Simulation summary

[LAK on r2SCAN geometries] amorphous In-Ga-Zn oxide (In:Ga:Zn = 10:1:1), 105 O atoms, defect-free, quenched sample 6 (remark: such values missed their lab check; a learned potential made the glass): mean absolute C_Q(¹⁷O) (all sites) = 2.85 MHz, average absolute nuclear quadrupole coupling constant (C_Q) of ¹⁷O for the 36 sites with 3-fold metal coordination = 3.95 MHz, average absolute nuclear quadrupole coupling constant (C_Q) of ¹⁷O for the 69 sites with 4-fold metal coordination = 2.28 MHz
[LAK on r2SCAN geometries] amorphous mixed oxide of indium, gallium and zinc in the atomic proportions 2:1:3, 90 O atoms, defect-free, quenched sample 5 (remark: such values missed their lab check; a learned potential made the glass): mean absolute C_Q(¹⁷O) (all sites) = 2.98 MHz, average absolute nuclear quadrupole coupling constant (C_Q) of ¹⁷O for the 31 sites with 3-fold metal coordination = 4.23 MHz, average absolute nuclear quadrupole coupling constant (C_Q) of ¹⁷O for the 58 sites with 4-fold metal coordination = 2.35 MHz
[LAK on r2SCAN geometries] amorphous mixed oxide of indium, gallium and zinc in the atomic proportions 1:3:6, defect-free (remark: such values missed their lab check; a learned potential made the glass): average magnitude of the ¹⁷O quadrupole coupling constant C_Q (mean of 8 melt-quenched structures) = 3.37 MHz, average absolute oxygen-17 quadrupole coupling constant C_Q (smallest of 8 quenched samples) = 3.07 MHz, average absolute oxygen-17 quadrupole coupling constant C_Q (largest of 8 quenched samples) = 3.59 MHz, 1σ sample-to-sample spread in the mean absolute ¹⁷O quadrupolar coupling constant C_Q across 8 quenched samples = 0.18 MHz, mean magnitude of the ⁶⁷Zn nuclear quadrupole coupling constant C_Q, averaged over 8 quenched samples = 22.7 MHz, minimum mean magnitude of the ⁶⁷Zn nuclear quadrupole coupling constant C_Q over 8 quenched samples = 20.9 MHz
[LAK on r2SCAN geometries] amorphous InGaO_x (In/Ga = 2/1), 108 O atoms, defect-free, quenched sample 7 (remark: such values missed their lab check; a learned potential made the glass): mean absolute C_Q(¹⁷O) (all sites) = 3.40 MHz, average absolute nuclear quadrupole coupling constant (C_Q) of ¹⁷O for the 55 sites with 3-fold metal coordination = 4.31 MHz, average absolute nuclear quadrupole coupling constant (C_Q) of ¹⁷O for the 52 sites with 4-fold metal coordination = 2.46 MHz